Formula  Symmetry  Case  Functional  Remark  Result
quartz-type germanium(IV) oxide(0001) surface  -  13.3 Å thick film  DFT-HSE06  -  CBM depth below vacuum 4.49 eV
Ti4Ge3Si5  C2  Al_Ge (site 2 of 3), 1 out of 9  DFT (LDA)  -  electronic DOS in a window of about ±0.4 eV centered on the Fermi energy 0.394 states/eV per atom
W3Ag2  Fmmm  -  MACE-MPA-0 (machine-learned potential)  -  mean atomic volume 16.8 Å³ per atom
GaAl3(0 1 0) surface  C2/m  5.8 Å thick film  DFT-PBE  -  work function Φ 4.19 eV
Cd4Se3Te  P3m1  Al_Cd (site 2 of 4), 1 out of 16  DFT-r2SCAN  -  lattice constant a 4.410 Å; unit cell dimension c 14.46 Å; doped-site bond distance d_avg, averaged over the 4 nearest neighbours 2.588 Å; atomic volume change ΔΩ/Ω0 -0.035 %
NiAsSe  P213  -  DFT-PBE  -  electronic DOS in a window of about ±0.4 eV centered on the Fermi energy 0.494 states/eV per atom
Ir2Zn11  I-43m  -  PW91  doubtful: it includes the strain energy of another functional's geometry  E_form -0.17 eV per atom
ditantalum silicide(1 0 1) surface  I4/mcm  7.9 Å thick film  DFT-PBE  -  surface formation energy 2.56 J m⁻²
Au2CuSn3  P-3m1  Ag_Au (next to 2 Cu and 6 Sn), dopant: Ag, 8.33%  DFT-PBEsol  -  lattice constant a 4.260 Å; unit cell dimension c 16.05 Å; doped-site bond distance d_avg, averaged over the 8 nearest neighbours 2.781 Å; atomic volume change ΔΩ/Ω0 -0.251 %
H-lanthanum orthoborate(0 1 0) surface  -  10.3 Å thick film  DFT-PBE  -  surface formation energy 0.98 J m⁻²
GeSSe  P3m1  2D slab, layer count 3  PBE+D3(BJ)  doubtful  work function Φ 5.98 eV
fluorite strontium difluoride(1 1 0) surface  -  6.0 Å thick film  HSE06@PBE  -  CBM depth below vacuum 0.79 eV